RuMg2Y3 in Cmmm, no. 65; r2SCAN; density 4.63 g/cm³; energy above competing phases 11 meV/atom; cohesive energy 3.90 eV/atom; states at Fermi level 0.50 per eV per atom
ZnPd3 in Pm-3m, no. 221; r2SCAN; density 10.98 g/cm³; energy above competing phases 46 meV/atom; cohesive energy 3.75 eV/atom; states at Fermi level 1.01 per eV per atom
Ga2AgHf in P4/mmm, no. 123; r2SCAN; density 10.30 g/cm³; energy above competing phases 68 meV/atom; cohesive energy 4.04 eV/atom; states at Fermi level 0.30 per eV per atom
CrTa2B2 in P4/mbm, no. 127; r2SCAN; density 12.82 g/cm³; energy above competing phases -21 meV/atom; cohesive energy 7.08 eV/atom; states at Fermi level 0.27 per eV per atom
Ca2BiO6As in Cmc21, no. 36; r2SCAN; density 5.21 g/cm³; energy above competing phases -28 meV/atom; cohesive energy 4.92 eV/atom
Sr7HfN6 in Pbcn; r2SCAN; density 5.17 g/cm³; energy above competing phases 25 meV/atom; cohesive energy 4.37 eV/atom
TaYGe in P4/nmm, no. 129; LDA; density 9.49 g/cm³; energy above competing phases 8 meV/atom; states at Fermi level 0.92 per eV per atom
VHf7Sr8N16 in C2/m, no. 12; PBEsol; density 8.45 g/cm³; energy above competing phases 83 meV/atom; states at Fermi level 0.14 per eV per atom
Ba2Zr3S8 in C2/m; r2SCAN; density 3.70 g/cm³; energy above competing phases 32 meV/atom; cohesive energy 5.46 eV/atom
Sc2CaS4 in Pnma, no. 62; r2SCAN+rVV10; density 2.98 g/cm³; energy above competing phases -12 meV/atom; cohesive energy 5.58 eV/atom
Hf2C in P-3m1; r2SCAN; density 12.42 g/cm³; energy above competing phases 47 meV/atom; cohesive energy 7.56 eV/atom; states at Fermi level 0.57 per eV per atom
Sr5Si3 in I4/mcm, no. 140; r2SCAN; density 3.35 g/cm³; energy above competing phases 2 meV/atom; cohesive energy 3.35 eV/atom; states at Fermi level 0.29 per eV per atom
InMg3N in Pm-3m, no. 221; HSE06; density 4.03 g/cm³; energy above competing phases 125 meV/atom
LaGaTeO6 in P-31c; r2SCAN+rVV10; density 6.01 g/cm³; energy above competing phases -24 meV/atom; cohesive energy 5.28 eV/atom
SnTi3C2 MAX phase in P63/mmc, no. 194; r2SCAN; density 5.96 g/cm³; cohesive energy 6.30 eV/atom; states at Fermi level 0.334 per eV per atom [experimental value: density 5.95 g/cm³ (theoretical density from lattice parameters)]
WTeSe in C2/m, no. 12; r2SCAN+D4; density 8.95 g/cm³; energy above competing phases 15 meV/atom; states at Fermi level 0.23 per eV per atom
V2MnO5 in Cmcm, no. 63; r2SCAN+U+rVV10; density 3.77 g/cm³; energy above competing phases 35 meV/atom
Cd4Te3Se in Pmm2; r2SCAN+rVV10; density 5.74 g/cm³; energy above competing phases 8 meV/atom; cohesive energy 2.49 eV/atom
CeNiGa in Pnma; r2SCAN; density 8.11 g/cm³; energy above competing phases 26 meV/atom; cohesive energy 4.40 eV/atom; states at Fermi level 1.18 per eV per atom
TiNi12Ca7O32 in Cm, no. 8; r2SCAN+U; density 4.51 g/cm³; energy above competing phases 58 meV/atom
Hf4SrN6 in Cmcm, no. 63; r2SCAN; density 10.25 g/cm³; energy above competing phases -39 meV/atom; cohesive energy 6.95 eV/atom
Y16CdSi31 in Fmm2, no spin; r2SCAN; density 4.31 g/cm³; cohesive energy 4.96 eV/atom; states at Fermi level 0.511 per eV per atom
Ag3Mg5 in I4/mcm, no. 140; r2SCAN; density 4.78 g/cm³; energy above competing phases 18 meV/atom; cohesive energy 2.30 eV/atom; states at Fermi level 0.17 per eV per atom
Al2S3 in R-3m; r2SCAN+rVV10; density 2.71 g/cm³; energy above competing phases 77 meV/atom; cohesive energy 4.53 eV/atom [experimental value: Al2S3 (P61): cohesive energy 4.59 eV per atom (heats of formation); Al2S3 (hexagonal, P63mc): density 2.37 g/cm³]